Simulation summary

DFT (r2SCAN) gives the 11 O atoms (those within 4 Å of the defect) at interstitial H (charge -1; as H on metal; nearest metals In at 1.9 Å, In at 1.9 Å, Ga at 3.2 Å, Ga at 3.2 Å and Zn at 3.3 Å) in low-density non-crystalline InGaZnO4 (mass density 4.75 g/cm³) (remark: not checked against measurements; a learned potential made the glass; usually not the lowest form at this charge; includes a lasting rearrangement of the glass; without the cell's charged background, about 0.2 eV higher per unit of positive charge) a site-averaged initial-state O 1s CLBE shift relative to the same sites without the defect of -0.30 eV. DFT (r2SCAN) predicts that the 12 O atoms (those within 4 Å of the defect) at interstitial H (charge -1; as H on metal; nearest metals Zn at 1.6 Å, Zn at 1.7 Å, Zn at 3.2 Å, Zn at 3.2 Å and Zn at 3.2 Å) in amorphous Ga-Zn-O with Ga:Zn = 1:5 (remark: not checked against measurements; a learned potential made the glass; usually not the lowest form at this charge; without the cell's charged background, about 0.2 eV higher per unit of positive charge) has a site-averaged initial-state O 1s CLBE shift relative to the same sites without the defect of -0.20 eV.